Simulation summary

DFT (PBEsol) gives a neutral As-on-Te antisite in YAsTe (P4/nmm) (48-atom cell, from the pure elements) (remark: doubtful: the cells may differ in a second way, such as a distortion that only some of them made, so their differences needn't come from the stated change) a defect formation energy of 1.02 eV.
DFT (r2SCAN) gives a neutral vacancy on the niobium sublattice in NbPd₆Zn (P4/mmm) (32-atom cell, from the pure elements) a defect formation energy of 3.60 eV.
HISS gives the (010) face of In₄AlP₂As₃ (Cm) (6.3 Å film) a theoretical lowest direct bandgap of 1.544 eV.
HSEsol predicts that La₂Pd₄Al₃Si (P-4m2) has an average DOS within approximately ±0.4 eV of the Fermi level of 0.494 states/eV per atom.
r2SCAN+rVV10 gives a neutral In vacancy (next to 2 N) in In4NAs3 (P-4m2) (32-atom cell, from the pure elements) (remark: doubtful: it includes the strain energy of another functional's geometry) a defect formation energy of 3.46 eV.
DFT (r2SCAN) predicts that FeRh₅Ga₄ (P4/mmm) has a volume of 13.5 Å3/atom.
DFT (r2SCAN) predicts that the (010) face of ZrTi₂WN₂ (Amm2) (13.8 Å film) has an average DOS within approximately ±0.2 eV of the Fermi level of 0.672 states/eV per atom.
DFT (LDA) gives In8BiAs9 (Cm) (middle pair) (remark: doubtful: it includes the strain energy of another functional's geometry) a defect pairing energy (negative when pairing is favourable) of -0.037 eV.
DFT (PBEsol) gives Sr₂NiPt₅Ga₈ (Cm) (middle pair) an average DOS within approximately ±0.4 eV of the Fermi level of 0.447 states/eV per atom.
DFT (LDA) predicts that the (10-10) face of AgCuNiSn (R-3m) (5.0 Å film) has an average DOS within approximately ±0.2 eV of the Fermi level of 0.656 states/eV per atom.
rVV10 predicts that a 2D form of GeP (R3m) (4 layers) (remark: doubtful) has an electron work function of 4.90 eV.
DFT (PBEsol) predicts that manganese substituting for molybdenum (next to 8 Mo) in NbMo₃ (Fm-3m) (8.33% Mn) (remark: doubtful) has an average DOS within approximately ±0.4 eV of the Fermi level of 0.542 states/eV per atom.
hybrid DFT (HSE06) predicts that the (110) surface of Sr4ZnIn (P4/mmm) (8.4 Å film) has an average DOS within approximately ±0.2 eV of the Fermi level of 0.738 states/eV per atom.
optPBE-vdW predicts that GaAl5As4Sb2 (Cm) has a theoretical band gap of 0.00 eV.
DFT (r2SCAN) predicts that oxygen substituting for nitrogen in Zr₂TiMo₃N₆ (P312) (1 in 18) (remark: doubtful: the cells may differ in a second way, such as a distortion that only some of them made, so their differences needn't come from the stated change) has an a-axis length of 5.088 Å, a lattice constant c of 5.722 Å, an average distance from the dopant site to its 6 nearest neighbors of 2.289 Å and an atomic volume change ΔΩ/Ω_0 of 0.609 %.
r2SCAN+D3(BJ) gives a neutral vacancy on the gallium sublattice (site 4 of 4) in Ga₂AlP₃ (Cm) (36-atom cell) (remark: doubtful: the moment doesn't fit the electron count, so bands are partly filled on this k-mesh) a theoretical largest E_g near the Fermi energy of 1.189 eV and a theoretical electronic gap between occupied and empty levels of 0.000 eV.
MACE-MPA-0 (machine-learned potential) predicts that Pb substituting for In in In2GaP2Sb (I-4m2) (1 in 10) has a ΔE_sub of 0.85 eV.
hybrid DFT (HSE06) gives the (100) face of LaAu₂GaSi (P4/nmm) (6.5 Å film) (remark: doubtful) an average DOS within approximately ±0.2 eV of the Fermi level of 0.271 states/eV per atom.
BEEF-vdW gives the (110) face of Ca₂NiCuSn₄ (Amm2) (7.8 Å film) a theoretical band gap of 0.00 eV.
optPBE-vdW gives the (100) surface of Pt4NiCu5 (C2/m) (13.0 Å film) a theoretical band gap of 0.00 eV.
DD-r2SCANH gives Pb substituting for Mg in MgLa2GeO6 (R-3) (1 in 4) a theoretical largest E_g near the Fermi energy of 4.467 eV and a theoretical electronic gap between occupied and empty levels of 4.467 eV.
DFT (PBEsol) gives the (110) face of Ta₃W₂Ru (P4/mmm) (4.5 Å film) an electron work function of 4.59 eV.
DFT (LDA) predicts that the (110) face of Sc₂RuNi (P4/mmm) (6.7 Å film) (remark: doubtful: it includes the strain energy of another functional's geometry) has a specific surface energy of 2.22 J/m^2.
GAM predicts that BaBi₃ (C2/m) has a theoretical band gap of 0.00 eV.
DFT (r2SCAN) predicts that a neutral Se vacancy (site 2 of 3) in Ba2Se3S (P1) (36-atom cell) has an average outward relaxation of the first-neighbor shell around the defect of -0.793 Å and a greatest distance moved by any host atom of 0.801 Å.
DD-RSH-CAM gives hafnium substituting for scandium in ScVO₄ (C2/c) (1 in 4) a total spin moment per cell of 1 μ_B.
PET-OMAD-S (machine-learned potential) predicts that Y₃RuIn₃Ge₂ (P-62m) has a C44 of 65.06 GPa, a ν_H of 0.268, a v_L (polycrystal) of 4.454 km/s, a transverse wave speed c_T in a polycrystalline solid of 2.507 km/s and a Debye temperature from elastic constants of 298.8 K.
PET-OMAD-S (machine-learned potential) predicts that Zr₆In₄AlGa (I4/mmm) has a compression modulus of 102 GPa.
DFT (PBEsol) gives NbReS₂Te₂ (Imm2) a Debye temperature from elastic constants of 200.7 K.
BLYP gives the (100) face of MoCo₂Pt (I-4m2) (7.3 Å film) an average DOS within approximately ±0.2 eV of the Fermi level of 1.395 states/eV per atom, a spin polarisation of the electronic states near the Fermi level of -30.36 % and a max. atomic spin moment m_s of 1.551 μ_B.
r2SCAN+D3(BJ) gives the (010) face of YHOSe (P2₁/m) (17.8 Å film) a specific surface energy of 0.86 J/m^2.
rVV10 gives the (110) surface of PuSb2 (Cmce) (8.6 Å film) a theoretical band gap of 0.00 eV.